crystal  symmetry  case  functional  remark  result
rubidium-intercalated graphite (C$_8$Rb)  -  ε_[010] = +2.4%, uniaxial  PBE  doubtful  density of states within about 0.4 eV of the Fermi level 0.190 states/eV per atom; energy relative to the unstrained cell 11.71 meV/atom
C$_3$Si$_3$Ta$_5$Ti  Cm  -  PBE  -  density of states within about 0.4 eV of the Fermi level 0.422 states/eV per atom
Mo$_3$N$_7$W$_4$  P$\bar{6}$m2  -  r²SCAN  -  density of states within about 0.4 eV of the Fermi level 0.540 states/eV per atom
Mo3ReS8  Pm, monoclinic  +0.8% biaxial strain in the (001) plane  PBE+D3(BJ)  -  density of states within about 0.4 eV of the Fermi level 0.252 states/eV per atom; energy relative to the unstrained cell 1.460 meV/atom; mean in-plane stress, positive in tension 1.726 GPa